We ran r²SCAN on Cl_O in amorphous In-Zn oxide (In:Zn = 1:2) (charge +1, as a chloride ion, with Cl bonded to Zn at 2.32 Å, Zn at 2.32 Å, Zn at 2.62 Å, In at 2.86 Å) (remark: a learned potential made the glass) and found that its wavenumber of the highest harmonic normal mode of the defect in a frozen host is 258 cm-1 and its AIM charge q(Cl) of that atom is -0.64 e.
We ran r²SCAN on an interstitial H2O (molecular or as 2 OH) in a-In-Ga-Zn-O with In:Ga:Zn = 5:1:6 (charge 0, as two hydroxyls, with O bonded to In at 2.16 Å, In at 2.23 Å, Zn at 2.42 Å, and O bonded to In at 2.17 Å, Zn at 2.19 Å, In at 2.25 Å) (remark: a learned potential made the glass) and found that its wavenumber of the highest harmonic normal mode of the defect in a frozen host is 3526 cm-1 and its average Bader charge of those O atoms is -1.28 e.
We ran r²SCAN on F on O's site in amorphous In-Ga-Zn oxide (In:Ga:Zn = 2:3:1) (charge -1, as a fluoride ion, with two electrons trapped near it, with F bonded to In at 2.14 Å, In at 2.27 Å) (remark: a learned potential made the glass; in a larger cell the conduction band may take its electrons) and found that its wavenumber of the highest harmonic normal mode of the defect in a frozen host is 378 cm-1 and its AIM charge q(F) of that atom is -0.81 e.
When F_O in amorphous In-Ga-Zn-O (In:Ga:Zn = 2:1:2) (charge +1, as a fluoride ion, with F bonded to Ga at 1.83 Å, Ga at 2.14 Å, In at 2.42 Å) is calculated with r²SCAN (remark: a learned potential made the glass), the wavenumber of the highest harmonic normal mode of the defect in a frozen host is 530 cm-1 and the AIM charge q(F) of that atom is -0.79 e.
We ran r²SCAN on N on O's site in amorphous In-Ga-Zn oxide (In:Ga:Zn = 1:3:2) (charge -1, as a nitride ion, with N bonded to Ga at 1.88 Å, Ga at 1.92 Å, Ga at 2.04 Å, In at 2.21 Å) (remark: a learned potential made the glass) and found that its wavenumber of the highest harmonic normal mode of the defect in a frozen host is 752 cm-1 and its AIM charge q(N) of that atom is -1.63 e.
When interstitial F in amorphous In-Ga-Zn oxide (In:Ga:Zn = 3:2:1) (charge -1, as a fluoride ion, with F bonded to In at 2.15 Å, In at 2.27 Å) is calculated with r²SCAN (remark: a learned potential made the glass), the wavenumber of the highest harmonic normal mode of the defect in a frozen host is 380 cm-1 and the AIM charge q(F) of that atom is -0.80 e.
We ran r²SCAN on interstitial O in amorphous In-Zn oxide (In:Zn = 1:3) (charge -2, as an oxide ion, with O bonded to Zn at 1.93 Å, Zn at 1.98 Å, Zn at 2.00 Å, Zn at 2.12 Å) (remark: a learned potential made the glass) and found that its wavenumber of the highest harmonic normal mode of the defect in a frozen host is 486 cm-1 and its AIM charge q(O) of that atom is -1.27 e.
When F_O in amorphous In-Ga-Zn-O (In:Ga:Zn = 1:4:1) (charge -1, as a fluoride ion, with two electrons trapped near it, with F bonded to Ga at 1.88 Å, Zn at 2.26 Å) is calculated with r²SCAN (remark: a learned potential made the glass), the wavenumber of the highest harmonic normal mode of the defect in a frozen host is 417 cm-1 and the AIM charge q(F) of that atom is -0.80 e.
We ran r²SCAN on interstitial O in amorphous In-Ga oxide (In:Ga = 1:5) (charge -2, as an oxide ion, with O bonded to Ga at 1.95 Å, Ga at 1.98 Å, Ga at 1.98 Å, In at 2.20 Å) (remark: a learned potential made the glass) and found that its wavenumber of the highest harmonic normal mode of the defect in a frozen host is 555 cm-1 and its AIM charge q(O) of that atom is -1.31 e.
When Cl_O in amorphous In-Ga-Zn-O (In:Ga:Zn = 1:2:1) (charge +1, as a chloride ion, with Cl bonded to Zn at 2.33 Å, Ga at 2.52 Å, In at 2.52 Å) is calculated with r²SCAN (remark: a learned potential made the glass), the wavenumber of the highest harmonic normal mode of the defect in a frozen host is 287 cm-1 and the AIM charge q(Cl) of that atom is -0.64 e.
We ran r²SCAN on a single N-for-O substitution in amorphous-phase InGaZnO4 (charge state -1, nitride ion, bond lengths N–Zn 1.97 Å and N–In 2.09, 2.17 and 2.23 Å) (remark: a learned potential made the glass) and found that its wavenumber of the highest harmonic normal mode of the defect in a frozen host is 646 cm-1 and its AIM charge q(N) of that atom is -1.52 e.
We ran r²SCAN on O interstitial in amorphous In-Ga-O (In:Ga = 2:1) (charge -2, as an oxide ion, with O bonded to Ga at 2.04 Å, In at 2.08 Å, In at 2.19 Å, In at 2.22 Å) (remark: a learned potential made the glass) and found that its wavenumber of the highest harmonic normal mode of the defect in a frozen host is 548 cm-1 and its AIM charge q(O) of that atom is -1.30 e.
When F on O's site in amorphous In-Ga oxide (In:Ga = 1:2) (charge +1, as a fluoride ion, with F bonded to Ga at 1.87 Å, Ga at 1.92 Å) is calculated with r²SCAN (remark: a learned potential made the glass), the wavenumber of the highest harmonic normal mode of the defect in a frozen host is 518 cm-1 and the AIM charge q(F) of that atom is -0.78 e.
We ran r²SCAN on F on O's site in amorphous In-Ga oxide (In:Ga = 3:1) (charge +1, as a fluoride ion, with F bonded to In at 2.25 Å, In at 2.33 Å, In at 2.56 Å) (remark: a learned potential made the glass) and found that its wavenumber of the highest harmonic normal mode of the defect in a frozen host is 294 cm-1 and its AIM charge q(F) of that atom is -0.82 e.
We ran r²SCAN on F_O in amorphous In-Ga-Zn-O (In:Ga:Zn = 2:2:1) (charge -1, as a fluoride ion, with two electrons trapped near it, with F bonded to Ga at 1.85 Å, Ga at 2.16 Å) (remark: a learned potential made the glass; in a larger cell the conduction band may take its electrons) and found that its wavenumber of the highest harmonic normal mode of the defect in a frozen host is 472 cm-1 and its AIM charge q(F) of that atom is -0.77 e.
When one added water molecule (whole or as two hydroxyls) in amorphous In-Zn oxide (In:Zn = 1:1) (charge 0, as two hydroxyls, with O bonded to Zn at 1.91 Å, Zn at 2.03 Å, In at 2.34 Å, and O bonded to Zn at 1.97 Å, In at 2.23 Å, Zn at 2.29 Å) is calculated with r²SCAN (remark: a learned potential made the glass), the wavenumber of the highest harmonic normal mode of the defect in a frozen host is 3242 cm-1 and the average Bader charge of those O atoms is -1.29 e.
When O_i in amorphous In2O3 (charge -2, as an oxide ion, with O bonded to In at 2.16 Å, In at 2.18 Å, In at 2.20 Å, In at 2.27 Å) is calculated with r²SCAN (remark: a learned potential made the glass), the wavenumber of the highest harmonic normal mode of the defect in a frozen host is 524 cm-1 and the AIM charge q(O) of that atom is -1.31 e.
We ran r²SCAN on Cl_i defect in amorphous In-Ga-Zn oxide, cation ratio In:Ga:Zn = 3:1:1 (charge -1, as a chloride ion, with Cl bonded to Zn at 2.36 Å, In at 2.60 Å, In at 2.62 Å) (remark: a learned potential made the glass) and found that its wavenumber of the highest harmonic normal mode of the defect in a frozen host is 274 cm-1 and its AIM charge q(Cl) of that atom is -0.65 e.
We ran r²SCAN on a single F-for-O substitution in amorphous-phase Ga2O3 (defect charge +1, fluoride anion with Ga–F bonds of 1.94 Å, 1.97 Å and 2.22 Å) (remark: a learned potential made the glass) and found that its wavenumber of the highest harmonic normal mode of the defect in a frozen host is 446 cm-1 and its AIM charge q(F) of that atom is -0.79 e.
When F_O in amorphous In-Ga-Zn-O (In:Ga:Zn = 5:1:3) (defect charge +1, fluoride anion with In–F bonds of 2.11 Å and 2.21 Å) is calculated with r²SCAN (remark: a learned potential made the glass), the wavenumber of the highest harmonic normal mode of the defect in a frozen host is 395 cm-1 and the AIM charge q(F) of that atom is -0.79 e.
When O_i defect in amorphous In-Ga-Zn oxide, cation ratio In:Ga:Zn = 4:1:1 (charge -2, as an oxide ion, with O bonded to Ga at 1.82 Å, Zn at 1.98 Å, In at 2.12 Å) is calculated with r²SCAN (remark: a learned potential made the glass), the wavenumber of the highest harmonic normal mode of the defect in a frozen host is 643 cm-1 and the AIM charge q(O) of that atom is -1.30 e.
We ran r²SCAN on Cl on O's site in amorphous In-Ga-Zn oxide (In:Ga:Zn = 1:3:6) (charge +1, as a chloride ion, with Cl bonded to Zn at 2.20 Å, Ga at 2.44 Å, Zn at 2.53 Å) (remark: a learned potential made the glass) and found that its wavenumber of the highest harmonic normal mode of the defect in a frozen host is 309 cm-1 and its AIM charge q(Cl) of that atom is -0.64 e.
When F_O in amorphous In-Zn oxide (In:Zn = 2:1) (charge -1, as a fluoride ion, with two electrons trapped near it, with F bonded to In at 2.16 Å, In at 2.21 Å, In at 2.44 Å) is calculated with r²SCAN (remark: a learned potential made the glass; in a larger cell the conduction band may take its electrons), the wavenumber of the highest harmonic normal mode of the defect in a frozen host is 327 cm-1 and the AIM charge q(F) of that atom is -0.81 e.
When N_O in amorphous In-Zn oxide (In:Zn = 5:1) (charge -1, as a nitride ion, with N bonded to Zn at 1.88 Å, Zn at 1.97 Å, In at 2.05 Å, In at 2.35 Å) is calculated with r²SCAN (remark: a learned potential made the glass; in a larger cell the conduction band may take its electrons), the wavenumber of the highest harmonic normal mode of the defect in a frozen host is 693 cm-1 and the AIM charge q(N) of that atom is -1.48 e.
When F_O in amorphous Ga-Zn oxide (Ga:Zn = 1:5) (charge -1, as a fluoride ion, with two electrons trapped near it, with F bonded to Zn at 1.96 Å, Ga at 2.08 Å) is calculated with r²SCAN (remark: a learned potential made the glass), the wavenumber of the highest harmonic normal mode of the defect in a frozen host is 408 cm-1 and the AIM charge q(F) of that atom is -0.81 e.
When N_O in amorphous In-Ga-Zn-O (In:Ga:Zn = 1:1:4) (charge -1, as a nitride ion, with N bonded to Zn at 1.83 Å, Zn at 1.88 Å, Zn at 1.88 Å, In at 2.15 Å) is calculated with r²SCAN (remark: a learned potential made the glass; in a larger cell the conduction band may take its electrons), the wavenumber of the highest harmonic normal mode of the defect in a frozen host is 708 cm-1 and the AIM charge q(N) of that atom is -1.51 e.
When N_O in amorphous In-Ga oxide (In:Ga = 1:1) (charge -1, as a nitride ion, with N bonded to Ga at 1.87 Å, Ga at 1.88 Å, In at 2.07 Å, Ga at 2.22 Å) is calculated with r²SCAN (remark: a learned potential made the glass), the wavenumber of the highest harmonic normal mode of the defect in a frozen host is 734 cm-1 and the AIM charge q(N) of that atom is -1.61 e.
We ran r²SCAN on N_O in amorphous Ga-Zn oxide (Ga:Zn = 2:1) (charge -1, as a nitride ion, with N bonded to Ga at 1.84 Å, Ga at 1.86 Å, Ga at 1.87 Å) (remark: a learned potential made the glass) and found that its wavenumber of the highest harmonic normal mode of the defect in a frozen host is 768 cm-1 and its AIM charge q(N) of that atom is -1.61 e.
We ran r²SCAN on O interstitial in amorphous Ga-Zn-O (Ga:Zn = 1:1) (charge -2, as an oxide ion, with O bonded to Ga at 1.81 Å, Zn at 1.98 Å, Ga at 2.04 Å) (remark: a learned potential made the glass) and found that its wavenumber of the highest harmonic normal mode of the defect in a frozen host is 702 cm-1 and its AIM charge q(O) of that atom is -1.32 e.
When O_i defect in amorphous In-Ga-Zn oxide, cation ratio In:Ga:Zn = 2:1:1 (charge -2, as an oxide ion, with O bonded to In at 2.10 Å, In at 2.16 Å, In at 2.18 Å, Zn at 2.19 Å) is calculated with r²SCAN (remark: a learned potential made the glass), the wavenumber of the highest harmonic normal mode of the defect in a frozen host is 518 cm-1 and the AIM charge q(O) of that atom is -1.28 e.
We ran r²SCAN on F_O in amorphous In-Ga-Zn-O (In:Ga:Zn = 2:1:3) (defect charge +1, fluoride anion with In–F bonds of 2.21 Å, 2.27 Å and 2.40 Å) (remark: a learned potential made the glass) and found that its wavenumber of the highest harmonic normal mode of the defect in a frozen host is 360 cm-1 and its AIM charge q(F) of that atom is -0.81 e.
We ran r²SCAN on F_O in amorphous In-Zn oxide (In:Zn = 1:5) (charge +1, as a fluoride ion, with F bonded to Zn at 2.14 Å, Zn at 2.15 Å, Zn at 2.17 Å, In at 2.56 Å) (remark: a learned potential made the glass) and found that its wavenumber of the highest harmonic normal mode of the defect in a frozen host is 280 cm-1 and its AIM charge q(F) of that atom is -0.80 e.